rhodium monosilicide in Pnma, molybdenum diffusing by the vacancy mechanism, Rh-substitutional, in a pair with V_Rh, axes chosen so that c > a > b / DFT-r2SCAN / QTAIM charge of Mo in the ground-state configuration: 0.37 e / magnetic moment of the molybdenum atom in the minimum-energy configuration: 0.67 μ_B / relaxation volume Ω_rel of the lowest-energy state: -0.3 Å³ / shortest Mo–Si interatomic distance in the most stable configuration: 2.43 Å / shortest Mo–Rh interatomic distance in the most stable configuration: 2.82 Å